Simulation summary

Formula	Symmetry	Case	Method	Remark	Result
Ti7C3N4	I4mm	-	LAK	-	average volume per atom 10 Å3/atom
BiPSe4	Cm	-	PET-OMat-S (machine-learned potential)	-	average volume per atom 35 Å3/atom
TiSi	Cmmm	-	GGA-PBE	-	lowest zone-centre optic mode frequency (negative when imaginary) 122.6 cm-1
Sc3GaO6	R3	in the In3GaO6 lattice	GGA-PBEsol	-	direction-averaged hole mass m_h (harmonic mean) 1.162 m₀
ordered Ga0.5Al0.5As	R3m	(0001) in-plane biaxial strain of -2.4%	MACE-MPA-0 (machine-learned potential)	-	strain-induced change in total energy 13.93 meV per atom; mean in-plane stress σ_∥ (positive = tensile) -4.069 GPa
Ag2AuCl3	P-3m1	-	PET-OMat-S (machine-learned potential)	-	average volume per atom 22 Å3/atom
CaHfTa2O8	P2	uniaxially strained by -2.4% along [001]	GGA-PBE	-	longest Ta bond length in the first coordination shell 2.067 Å; average Poisson strain 0.781 %
Co3AlSnS2	R-3m	-	PET-OMat-S (machine-learned potential)	-	bulk elastic modulus 113 GPa
Sn4PtSe10	P-3m1	-	rev-vdW-DF2	-	ΔH_f -0.3 eV atom⁻¹
In4Te2SeS	P3m1	-	PET-MAD-S 1.6+D3(BJ) (machine-learned potential)	-	average volume per atom 31 Å3/atom
LiScAuSn	F-43m	-	r2SCAN+rVV10	doubtful: it includes the strain energy of another functional's geometry	ΔH_f -0.6 eV atom⁻¹
LiAuO	Fddd	at 5 GPa	PET-MAD-S 1.6 (machine-learned potential)	-	average volume per atom 12 Å3/atom